First-principles data

- LaRuZn (P21/c): DFT (r2SCAN) magnitude of C_Q(Ru) 104 MHz, frequency of the uppermost Ru NQR line 29.3 MHz, EFG V_zz (Zn) 7.49 ×10²¹ V/m², η_Q(Zn) 0.57, magnitude of C_Q(Zn) 22.1 MHz, frequency of the uppermost Zn NQR line 6.28 MHz
- cubic InSnBi2 (Fm-3m): r2SCAN+rVV10 formation energy 0.1 eV/atom
- Hf2ZnGa (Amm2): DFT (r2SCAN) electron occupation of the 4p subshell per gallium atom 2.7, Ga 4p-band center vs. E_F (occupied states) -2.78 eV
- tetragonal PrRu2Ge2 (I4/mmm): DFT (r2SCAN) (remark: metallic, and in good metals electrons carry most of the heat) electronic thermal conductivity κ_e at 300 K estimated using the Wiedemann-Franz law 44 W m⁻¹ K⁻¹, Pugh's ductility index (B/G) 1.87, longitudinal wave speed c_L 5.07 km s⁻¹, shear wave velocity 2.83 km s⁻¹, v_m 3.15 km s⁻¹, θ_Debye 355 K, minimum lattice contribution to the thermal conductivity 0.85 W m⁻¹ K⁻¹
- tetragonal La2Rh3PdGe4 (P-4m2): DFT (r2SCAN) volume 19 Å³/atom
- trigonal NaCaVCl6 (P-31c): r2SCAN+U+rVV10 electron occupation of the 3d subshell per vanadium atom 3.4, centroid of the occupied V 3d PDOS (E_VBM = 0) -1.83 eV, electron occupation of the 3p subshell per chlorine atom 5.6, centroid of the occupied Cl 3p PDOS (E_VBM = 0) -2.25 eV
- tetragonal ScMgIr4Ga2 (P4/mmm): DFT (r2SCAN) formation energy -0.7 eV/atom
- orthorhombic Ti3RhC (Imma): DFT (r2SCAN) reflectance at 450 nm 47 %, reflectance at 550 nm 46 %, reflectance at 633 nm 49 %, reflectance at 650 nm 49 %
- tetragonal Ba2Ag3ZnBi4 (P-4m2): r2SCAN+rVV10 worst-axis ρ_0λ 993 ×10⁻¹⁶ Ω m²
- Pd5Al3 (Pbam): DFT (r2SCAN) g(E_F) 0.35 per eV per atom
- Ti3SnC2 MAX phase (P63/mmc): DFT (r2SCAN) Re ε_r at 633 nm wavelength 5.4, imaginary part of the dielectric function at 633 nm 17
- C20H13F3N2O2 (P-1): r2SCAN+rVV10 average Bader charge of C 0.16 e, average Bader charge of H 0.08 e, average Bader charge of O -0.85 e, average Bader charge of N -0.28 e, average Bader charge of F -0.68 e
- CaPtAuAl5 (Imm2): DFT (r2SCAN) formation energy -0.7 eV/atom
- orthorhombic Ag3SnCl8 (C222): r2SCAN+rVV10 electron occupation of the 4d subshell per silver atom 9.8, Ag 4d-band center vs. E_F (occupied states) -2.52 eV, electron occupation of the 5s subshell per tin atom 1.1, Sn 5s-band center vs. E_F (occupied states) -9.15 eV, electron occupation of the 5p subshell per tin atom 1.8, electron occupation of the 3p subshell per chlorine atom 5.4
- orthorhombic Ni7UO2(BO4)2(BO3)2 (Pnnm): r2SCAN+U average Bader charge of Ni 1.36 e, average Bader charge of U 3.08 e, average Bader charge of B 2.41 e, average Bader charge of O -1.39 e
- SmB3O6 (C2/c): DFT (r2SCAN) bulk modulus 137 GPa